Computed values

DFT (r2SCAN) predicts that CuFeO (P4/nmm) has a states at the Fermi level per eV per atom of its element (Cu 3d) of 0.026, a states at the Fermi level per eV per atom of its element (Fe 3d) of 0.21 and a states at the Fermi level per eV per atom of its element (O 2p) of 0.021.
r2SCAN+U predicts that MnCr2V3(PO4)6 (P1) has an electron density of states mass of 21 m_e, an effective density of conduction states at 300 K of 2.4e+21 per cm³, a distance to the next conduction band of its spin of 0.01 eV, a hole mass of 38 m_e, a hole density of states mass of 15 m_e and an effective density of valence states at 300 K of 1.5e+21 per cm³.
DFT (r2SCAN) gives KSb2O4(PO4) (C2/c) a bulk over shear modulus of 1.58, a longitudinal sound speed of 5.93 km/s, a transverse sound speed of 3.47 km/s, a mean sound speed of 3.85 km/s, a Debye temperature of 479 K and a minimum lattice thermal conductivity of 1.2 W/(m K).
DFT (r2SCAN) predicts that CaPd4SnP2 (P4/mmm) has a states at the Fermi level per eV per atom of its element (Ca 3d) of 0.22, a states at the Fermi level per eV per atom of its element (Pd 4d) of 0.30, a states at the Fermi level per eV per atom of its element (Sn 5s) of 0.039, a states at the Fermi level per eV per atom of its element (Sn 5p) of 0.66 and a states at the Fermi level per eV per atom of its element (P 3p) of 0.28.